DFT results

| Crystal | Space group | Case | Method | Remark | Result |
|---|---|---|---|---|---|
| TiWO5 | I4mm | at 12 GPa | vdW-DF-cx | - | average volume per atom 15.8 Å^3/atom |
| TaHfSi | P3_212 | - | GGA-PBEsol | - | average volume per atom 17.3 Å^3/atom |
| Ti3P-type Ta3Si | - | -0.8% uniaxial strain along [001] | PET-OMAD-S (machine-learned potential) | - | average volume per atom 16.5 Å^3/atom |
| ordered PbZr0.5Ti0.5O3 | P4/mmm | at 7.5 GPa | LAK | doubtful | average electron effective mass 0.84 m₀ |